1. Fe-langasite Sr3Fe3Si2NbO14, B-for-Si substitution (BSi), 1 out of 6: r²SCAN (remark: not the ground state) net spin moment of the cell 44 μB, largest spin moment on one atom 3.865 μB
2. cadmium mercury zinc telluride Cd2HgZnTe4 (#25), neutral Cd-site vacancy (VCd), 32-atom supercell, elemental reference states: r²SCAN (remark: doubtful) formation energy 2.43 eV